Computed values

According to DD-PBE0 on HSE06 geometries, a complex of carbon incorporated on the oxygen sublattice and a hydrogen interstitial defect in alpha-Al2O3 (R-3c) (charge 0, spin 1/2, about C1 symmetry, nucleus: Al with 5 O at 1.84 to 2.03 Å, 1 C at 1.97 Å and 1 H at 2.11 Å, 1.97 Å from the atom with the most spin) (remark: the isotropic part lacks core polarization) has an isotropic ²⁷Al hyperfine coupling a of 45.9 MHz and an axial ²⁷Al hyperfine coupling b (A∥ = a + 2b) of 7.45 MHz.

According to HSE06, a complex of carbon incorporated on the nitrogen sublattice and a hydrogen interstitial defect in AlN (charge -1, spin 1/2, about Cs symmetry, nucleus: Al with 4 N at 1.85 to 1.90 Å, 4.06 Å from the atom with the most spin, mean of 2 alike) (remark: this charge is never the stable one; the isotropic part lacks core polarization) has an isotropic ²⁷Al hyperfine coupling a of 15.0 MHz and an axial ²⁷Al hyperfine coupling b (A∥ = a + 2b) of 1.09 MHz.

According to DD-PBE0 on HSE06 geometries, a complex of aluminum incorporated on the silicon sublattice and carbon incorporated on the silicon sublattice in quartz (SiO2) (P3_221) (charge +1, spin 1, about C1 symmetry, nucleus: Al with 4 O at 1.68 to 1.81 Å, part of the defect, 3.56 Å from the atom with the most spin) (remark: the isotropic part lacks core polarization) has an isotropic ²⁷Al hyperfine coupling a of -13.2 MHz and an axial ²⁷Al hyperfine coupling b (A∥ = a + 2b) of -0.44 MHz.